The reaction O-H* + WCl5 → O-WCl4* + HCl on TiN(111) ending in a complete oxygen layer at the would-be nitrogen sites, with every third O atom bonded to H (0.93 nm² surface unit cell, gas-phase pressure of 10 Pa) was studied in transition-state theory on optB88-vdW//r2SCAN+rVV10 (remark: r2SCAN+rVV10 missed its lab check on sticking probabilities; a lower path may exist; other bonds change too), where its log10 kr (reverse reaction, kr in s⁻¹) at 250 °C equals 10.1 and its log10 γ (γ = reaction probability per collision) at 250 °C equals -1.4. The reaction MoO2Br2 → MoO2Br* + Br* (with one of the surface's O pulled off it and onto the Mo in the product's settled form) on native oxide of Co metal (wurtzite CoO(0001) model, 5.7 bridging OH groups per nm²) (1.40 nm² of surface per supercell) was studied in r2SCAN+rVV10 (remark: an unconfirmed saddle), where its dTS(Mo–O) of the bond formed in the reaction equals 1.91 Å, its dTS(Br–Co) of the bond formed in the reaction equals 2.68 Å, its Mo–Br separation at the saddle point for the bond that breaks equals 2.86 Å and its lower bound on ν_imag of the transition state equals 16 cm-1. Within r2SCAN+rVV10, the reaction O-H* + MoO2Cl2 → O-MoO2Cl* + HCl at a full inhibitor layer of trimethoxy(propyl)silane (bound by Si(nPr)(OMe)3 + H* → SiC5H13O2* + CH4O; 2.0 per nm²) on a-WO3 with 4.1 OH/nm² (W native oxide model) (1.46 nm² of surface per supercell) (remark: not checked against measurements; from a constrained structure, not a true saddle; one patch of a glass that a learned potential made) is found to have a transition-state energy referenced to the reactants at infinite separation of 0.42 eV, an activation barrier relative to the adsorbed state of 1.15 eV and a shift of the transition-state energy by the inhibitor, inhibited less uninhibited surface, each at its best site of 0.72 eV. Within rev-vdW-DF2//r2SCAN+rVV10, the reaction C4H9S* → C4H8 + S* + H* at a full inhibitor layer of butanethiol (bound by BuSH + OH* → C4H9S* + H2O; 3.8 per nm²) on hydroxyl-covered (-111) face of monoclinic-phase HfO2 with 2.3 singly coordinated and 2.3 bridging OH species per nm² (1.31 nm² of surface per supercell) (remark: r2SCAN+rVV10 missed its lab check on layers' densities and losses) is found to have an activation barrier of 2.59 eV, a ΔE_rxn to the adsorbed products of 1.83 eV, an energy of reaction to the separated products of 2.38 eV and a by-product desorption energy of 0.56 eV. Within transition-state theory on HSE06-D3(BJ)//r2SCAN+rVV10, the reaction Si-H* + HfCp(NMe2)3 → Si-Hf(C5H5)(NMe2)2* + HNMe2 (HfCp(NMe2)3 = (cyclopentadienyl)tris(dimethylamido)hafnium) on dimerized Si(100)-(2×1) slab bearing one NH2 per dimer along one side of the row and one H per dimer along the other (1.18 nm² surface unit cell, gas-phase pressure of 10 Pa) (remark: r2SCAN+rVV10 missed its lab check on sticking probabilities; a lower path may exist; with estimated vibrations) is found to have a log10 of the site-normalized net reaction rate in s⁻¹ at 150 °C, with competing channels neglected of -4.7, a log10 of the site-normalized net reaction rate in s⁻¹ at 250 °C, with competing channels neglected of -4.8, a log10 of the site-normalized net reaction rate in s⁻¹ at 350 °C, with competing channels neglected of -4.8 and a log10 of the site-normalized net reaction rate in s⁻¹ at 450 °C, with competing channels neglected of -4.8. Within optB88-vdW//r2SCAN+rVV10, the reaction Ta(NMe2)5 → Ta(NMe2)4* + NMe2* (Ta(NMe2)5 = pentakis(dimethylamido)tantalum) at a full inhibitor layer of aniline (bound by aniline → C6H6N* + ½ H2; 5.4 per nm²) on bare Cu(111) (1.48 nm² cell) (remark: not checked against measurements; a higher saddle may lie on the way; a surface atom is drawn up, over an unknown barrier; an unconfirmed saddle) is found to have a transition-state energy referenced to the reactants at infinite separation of 1.57 eV, an activation barrier relative to the adsorbed state of 2.43 eV and a shift of the transition-state energy by the inhibitor, inhibited less uninhibited surface, each at its best site of 1.50 eV. Within transition-state theory on r2SCAN+rVV10, the reaction Ru(tmm)(CO)3 → Ru(tmm)(CO)2* + CO* (Ru(tmm)(CO)3 = tricarbonyl(trimethylenemethane)ruthenium) at a full inhibitor layer of (dimethylamino)trimethylsilane (bound by SiMe3(NMe2) → SiC3H9* + C2H6N*; 1.1 per nm²), less one molecule per cell, on Ru(0001) with O adatoms occupying 25% of the hcp hollow sites in a (2×2) array (1.76 nm² surface unit cell, gas-phase pressure of 10 Pa) (remark: not checked against measurements; with estimated vibrations) is found to have an Arrhenius activation energy at 250 °C, relative to the adsorbed state of 0.52 eV, a log10 A (s⁻¹), reaction from the adsorbed state, 250 °C of 13.1, a log10(k/s⁻¹) from the adsorbed state at 250 °C of 8.1, a log10 kr (reverse reaction, kr in s⁻¹) at 250 °C of 5.5 and a log₁₀ of the forward reaction rate per surface site (s⁻¹) at 250 °C, back reaction ignored of 4.2. The reaction C7H18NSi* → CH2* + C6H16NSi* at a full inhibitor layer of (diethylamino)trimethylsilane (bound by SiMe3(NEt2) → SiC7H18N* + ½ H2; 2.0 per nm²) on W(110) (clean surface) (1.48 nm² of surface per supercell) was studied in rev-vdW-DF2//r2SCAN+rVV10 (remark: r2SCAN+rVV10 missed its lab check on layers' densities and losses; the products may lie far above their lowest places), where its ΔE_rxn to the adsorbed products equals -0.50 eV. The reaction C10H23Si* + H2 → C10H24Si + H* at a full inhibitor layer of (dimethylamino)dimethyl(octyl)silane (bound by SiMe2(nOct)(NMe2) + H* → SiC10H23* + C2H7N; 2.7 per nm²) on amorphous Al2O3 with 7.2×10¹⁴ OH/cm² (1.11 nm² surface unit cell, gas-phase pressure of 10 Pa) was studied in transition-state theory on ωB97M-V//r2SCAN+rVV10 (remark: r2SCAN+rVV10 missed its lab check on layers' densities and losses; a lower path may exist; crowded by its periodic images; includes a surface proton's move; one patch of a glass that a learned potential made; other bonds change too; the slab has a lower form; with estimated vibrations), where its log10(k/s⁻¹) from the adsorbed state at 250 °C equals -12.9. Within optB88-vdW//r2SCAN+rVV10, (dimethylamino)trimethylsilane adsorbed on Rh(111) (clean surface) (0.99 nm² of surface per supercell) (remark: not checked against measurements; its electronic state is in doubt; r2SCAN+rVV10's magnetism here may be an artefact) is found to have a molecular adsorption energy (negative if bound) of -1.26 eV. Within optB88-vdW//r2SCAN+rVV10, the reaction MoO2Cl2 → MoO2Cl* + Cl* at a full inhibitor layer of (dimethylamino)dimethyl(octyl)silane (bound by SiMe2(nOct)(NMe2) → SiC12H28N* + ½ H2; 2.6 per nm²) on Mo(110) (clean surface) (1.54 nm² of surface per supercell) (remark: not checked against measurements; other bonds change too; the inhibitors move aside, over an unknown barrier) is found to have a reaction energy from the separated reactants to the adsorbed products of -3.53 eV. The reaction Ge-H* + SiHCl3 → Ge-Cl* + SiH2Cl2 on H/Ge(100)-(2×1) at one H per dimer atom (1.28 nm² of surface per supercell) was studied in r2SCAN+rVV10, where its Ge–Cl bond length of the newly formed bond in the product equals 2.19 Å. Within transition-state theory on optB88-vdW//r2SCAN+rVV10, the reaction Ir(MeCp)(chd) → Ir(MeCp)* + chd (Ir(MeCp)(chd) = (1,3-cyclohexadiene)(methylcyclopentadienyl)iridium) on amorphous SiO2 with 4.1×10¹⁴ OH/cm² (1.45 nm² surface unit cell, gas-phase pressure of 10 Pa) (remark: r2SCAN+rVV10 missed its lab check on sticking probabilities; one patch of a glass that a learned potential made; the products lie above the transition state; the slab has a lower form; with estimated vibrations) is found to have a log10(k/s⁻¹) from the adsorbed state at 250 °C of -5.7. The reaction Hf(NMe2)4 → C8H23HfN4* + H* (by C-H scission; Hf(NMe2)4 = tetrakis(dimethylamido)hafnium) at a full inhibitor layer of aniline (bound by aniline → C6H6N* + ½ H2; 3.4 per nm²), less one molecule per cell, on clean WC(0001) (W-terminated) (0.88 nm² of surface per supercell) was studied in optB88-vdW//r2SCAN+rVV10 (remark: not checked against measurements; the layer has a lower form), where its transition-state energy referenced to the reactants at infinite separation equals -0.83 eV, its shift of the transition-state energy by the inhibitor, inhibited less uninhibited surface, each at its best site equals 2.12 eV and its reaction energy from the separated reactants to the adsorbed products equals -1.36 eV. MoCl5 adsorbed on β-Si3N4(0001) with 6.0 Cl and 6.0 NH per nm² (1.50 nm² cell, gas at 10 Pa) was studied in transition-state theory on rev-vdW-DF2//r2SCAN+rVV10 (remark: not checked against measurements), where its log₁₀ of the equilibrium fractional surface coverage of the undissociated molecule at 250 °C, reactions excluded equals -10.2.